crystal; space group; functional; calculated bandgap [eV]
NiFe3Y2; R-3m; HSE06; 0.00